DFT results

crystal  system  method  remark  calculated Δ(E<sub>C</sub> − E<sub>V</sub>) on doping for the host-like band edges [eV]
InGaZnO<sub>4</sub> (R3m) with [W_In] = 4.9×10²⁰ cm⁻³ (4% of all In sites)  Ga and Zn separated into different layers, periodic neutral dopants, undoped r2SCAN lattice parameters, site sym. 3m, w/o SOC  TASK on r2SCAN geometries  the same calculation in HSE06 missed its lab check; dopant states pin the Fermi level, so the carrier count is an estimate  -0.010
bromine-doped ZnSe (F-43m) with a dopant concentration of 3.4×10²⁰ atoms/cm³ (1.56% of the selenium replaced)  neutral dopants in a periodic supercell, undoped r2SCAN lattice parameters, without SOC  LAK on r2SCAN geometries  the same calculation in HSE06 missed its lab check  -0.017
cubic BN (F-43m) with a 3.12% C fraction on the N sublattice (2.7×10²¹ cm⁻³)  ordered neutral dopants, r2SCAN lattice parameters of the pristine host, site symmetry -43m, spin-orbit coupling neglected  DFT (r2SCAN)  the same calculation in HSE06 missed its lab check; another form is close in energy, and other methods may prefer it  -0.243
2H-WSe<sub>2</sub> (P63/mmc) substitutionally doped with sulfur to 6.7×10²⁰ cm⁻³ (2.08% of the selenium sites)  periodically doped bulk layered solid, neutral dopants, cell held at the pristine r2SCAN+rVV10 size and shape, no spin-orbit interaction  TASK on r2SCAN+rVV10 geometries  the same calculation in HSE06 missed its lab check  0.001
Br-substituted ZnTe (F-43m, Te-site dopant fraction 6.25%, dopant concentration 1.1×10²¹ cm⁻³)  periodic dopant array, charge state q = 0, cell fixed to the undoped r2SCAN+rVV10 lattice, no SOC  DFT (r2SCAN)  the same calculation in HSE06 missed its lab check  -0.162
GaN (P63mc) with Sc on 6.25% of the Ga sites (2.7×10²¹ cm⁻³)  periodic array of neutral dopants, at the undoped r2SCAN lattice, no spin-orbit coupling  TASK on r2SCAN geometries  the same calculation in HSE06 missed its lab check  0.214
P-4m2 InAlP<sub>2</sub> doped with 1.4×10²¹ cm⁻³ Ge (12.5% of the Al sites)  ordered alloy, neutral dopants in a periodic supercell, undoped r2SCAN lattice parameters, without SOC  LAK on r2SCAN geometries  not checked against measurements; other states lie between the host-like edges  -0.016